DFT results

When an O dangling bond (backed by one Al) with Cl in place of the O near the interface of amorphous Al2O3 on monolayer MoS2 (0.3 Å into the amorphous Al2O3 from interface 2) is calculated with HSE06+D3(BJ) (remark: one site in one model; shallow levels aren't counted; includes a wider rearrangement of the stack), the stable charge across the gap of monolayer MoS2 is 0.00 e.

When an O vacancy near the interface of amorphous HfO2 on one-layer MoS2 (3.0 Å from interface 2 in a-HfO2, coordinated by 4 Hf) is calculated with TASK (remark: one site in one model; shallow levels aren't counted; a nearby site is lower; a lower state of another sort isn't counted; a lower structure may be missing), the stable charge across the gap of monolayer MoS2 is 2 e.